atomic bromine on bare m-HfO2(-111), θ = 0.76 nm⁻² / RPBE-D3//r2SCAN+rVV10 (remark: not checked against measurements) / adsorption energy (negative if bound) -0.96 eV / adsorption energy (against half a free Br2 molecule) 0.16 eV
a-SiO2, 1.4 free OH per square nanometre, reaction Si* + 2 Al(C2H5)3(g) → [2 Al in Si's place, with 2 C2H5 adsorbed]* + Si(C2H5)4(g) at a top Si atom (originally bonded to 4 O), 1.45 nm² supercell / RPBE//r2SCAN+rVV10 (remark: not checked against measurements; a state may be metastable; another Si also takes a fifth neighbour, which the equation doesn't show; one patch of a glass that a learned potential made; the site is in a strained three-membered ring; the surface is metastable, as it has a lower form) / reaction energy of the conversion -3.53 eV
heavily doped InP (F-43m) with 3.12% substitution of In by Hg ([Hg] = 6.1×10²⁰ cm⁻³), non-SOC calculation, ordered array of charge-neutral dopants, undoped r2SCAN+rVV10 cell parameters / LAK on r2SCAN geometries (remark: not checked against measurements) / Fermi level below the valence band edge (undoped host with as many holes in rigid bands) 0.166 eV / density of states at the Fermi level (undoped host with as many holes in rigid bands) 5.7e+21 per eV per cm³
elementary step Al(CH3)2F* → Al(CH3)F* + CH3* on CoAl(110) with mixed Al/Co termination / harmonic transition-state theory on rev-vdW-DF2 (remark: this method missed its lab check on barriers) / log10 of the forward rate constant in s⁻¹ (200 °C) 9.8 / log10 of the forward rate constant in s⁻¹ (300 °C) 10.2 / log10 of the forward rate constant in s⁻¹ (400 °C) 10.5 / log10 of the backward rate constant in s⁻¹ (300 °C, per site at unit coverages) 3.1 / log10 of the reaction probability per collision from the gas (300 °C) 0.0